Task: estimate the LAK on r2SCAN geometries result for an In atom (bonded to 5 O; to 6 O without the defect; 2.29 Å from the defect) at an O vacancy holding one H (charge +1; as H on metal; the missing O was bonded to 1 In, 1 Ga and 1 Zn; nearest metals Ga at 1.7 Å, Zn at 1.8 Å, In at 2.3 Å, Zn at 3.4 Å and In at 3.5 Å) in amorphous phase of In-Ga-Zn-O with 5:1:3 cation stoichiometry (remark: such values missed their lab check, which had only other elements; a learned potential made the glass).
Answer: ¹¹⁵In C_Q 265 MHz

Task: estimate the DFT-r2SCAN result for an In atom (bonded to 6 O; 3.85 Å from the defect) at an O vacancy (charge +2; the missing O was bonded to 4 In; nearest metals In at 2.3 Å, In at 2.5 Å, In at 2.5 Å, In at 3.1 Å and In at 3.6 Å) in amorphous phase of In-Ga-Zn-O with 10:1:1 cation stoichiometry (remark: such values missed their lab check, which had only other elements; a learned potential made the glass).
Answer: ¹¹⁵In C_Q 94 MHz and asymmetry ηQ of the quadrupole coupling tensor 0.62

Task: estimate the DFT-r2SCAN result for an In atom (bonded to 5 O; 2.87 Å from the defect) at interstitial H (charge +1; as a hydroxyl; nearest metals In at 2.6 Å, In at 2.7 Å, In at 2.8 Å, In at 2.9 Å and In at 3.0 Å) in a-InZnO (In:Zn = 5:1) (remark: such values missed their lab check, which had only other elements; a learned potential made the glass).
Answer: ¹¹⁵In C_Q -244 MHz and asymmetry ηQ of the quadrupole coupling tensor 0.37

Q: What does DFT-r2SCAN give for an In atom (bonded to 5 O; 3.37 Å from the defect) at an O vacancy holding one H (charge +1; as H on metal; the missing O was bonded to 4 In; nearest metals In at 1.9 Å, In at 2.2 Å, In at 2.2 Å, In at 2.7 Å and In at 3.4 Å) in non-crystalline In2O3 (remark: such values missed their lab check, which had only other elements; a learned potential made the glass)?
A: The ¹¹⁵In C_Q is 327 MHz and the asymmetry ηQ of the quadrupole coupling tensor is 0.29.

Task: estimate the DFT-r2SCAN result for an In atom (bonded to 6 O; 3.36 Å from the defect) at interstitial H (charge -1; as H on metal; nearest metals Zn at 1.6 Å, Zn at 1.7 Å, In at 3.1 Å, In at 3.4 Å and Zn at 3.4 Å) in amorphous In-Ga-Zn oxide (In:Ga:Zn = 5:1:6) (remark: such values missed their lab check, which had only other elements; a learned potential made the glass; usually not the lowest form at this charge; includes a lasting rearrangement of the glass).
Answer: ¹¹⁵In C_Q -188 MHz and asymmetry ηQ of the quadrupole coupling tensor 0.79

Task: estimate the DFT-r2SCAN result for an In atom (bonded to 5 O at 2.08 to 2.18 Å) in a-InZnO (In:Zn = 1:1) (quenched structure 6, no defects) (remark: such values missed their lab check, which had only other elements; a learned potential made the glass).
Answer: ¹¹⁵In C_Q 284 MHz and asymmetry ηQ of the quadrupole coupling tensor 0.43

Q: What does DFT-r2SCAN give for an In atom (bonded to 5 O; 3.33 Å from the defect) at an O vacancy (charge +2; the missing O was bonded to 1 In and 2 Ga; nearest metals Ga at 1.7 Å, Ga at 2.2 Å, In at 2.3 Å, Zn at 3.1 Å and In at 3.3 Å) in amorphous In-Ga-Zn oxide (In:Ga:Zn = 2:1:1) (remark: such values missed their lab check, which had only other elements; a learned potential made the glass; includes a lasting rearrangement of the glass)?
A: The ¹¹⁵In C_Q is 108 MHz and the asymmetry ηQ of the quadrupole coupling tensor is 0.85.

Task: estimate the HSE06 on r2SCAN geometries result for an In atom (bonded to 5 O; 2.40 Å from the defect) at an O vacancy (charge +2; the missing O was bonded to 2 In, 1 Ga and 1 Zn; nearest metals In at 2.0 Å, Zn at 2.0 Å, In at 2.4 Å, Ga at 2.6 Å and Ga at 3.6 Å) in amorphous phase of In-Ga-Zn-O with 2:3:1 cation stoichiometry (remark: such values missed their lab check, which had only other elements; a learned potential made the glass).
Answer: ¹¹⁵In C_Q 359 MHz

Task: estimate the HSE06 on r2SCAN geometries result for an In atom (bonded to 6 O; 3.75 Å from the defect) at an O vacancy holding one H (charge -1; as H on metal; the missing O was bonded to 3 In; nearest metals In at 1.7 Å, In at 2.3 Å, In at 2.5 Å, In at 3.0 Å and In at 3.0 Å) in a-InZnO (In:Zn = 2:1) (remark: such values missed their lab check, which had only other elements; a learned potential made the glass; the structure isn't a minimum in HSE06; it may ionize in a larger cell; metals trap two of the electrons, and in HSE06 such forms are almost never as stable as charge +1).
Answer: ¹¹⁵In C_Q 155 MHz

Task: estimate the HSE06 on r2SCAN geometries result for an In atom (bonded to 6 O at 2.09 to 2.65 Å) in amorphous In-Ga oxide (In:Ga = 2:1) (defect-free, quenched sample 3) (remark: such values missed their lab check, which had only other elements; a learned potential made the glass).
Answer: ¹¹⁵In C_Q -193 MHz

Q: What does HSE06 on r2SCAN geometries give for an In atom (bonded to 5 O and 1 H; to 6 O without the defect; 2.01 Å from the defect) at an O vacancy holding one H (charge +1; as H on metal; the missing O was bonded to 3 In and 1 Zn; nearest metals In at 2.1 Å, In at 2.2 Å, Zn at 2.6 Å, In at 2.7 Å and Zn at 2.9 Å) in amorphous phase of In-Ga-Zn-O with 3:1:1 cation stoichiometry (remark: such values missed their lab check, which had only other elements; a learned potential made the glass)?
A: The ¹¹⁵In C_Q is -119 MHz.

Task: estimate the HSE06 on r2SCAN geometries result for an In atom (bonded to 6 O at 2.11 to 2.44 Å) in amorphous In-Zn oxide (In:Zn = 1:5) (defect-free, quenched sample 5) (remark: such values missed their lab check, which had only other elements; a learned potential made the glass).
Answer: ¹¹⁵In C_Q 123 MHz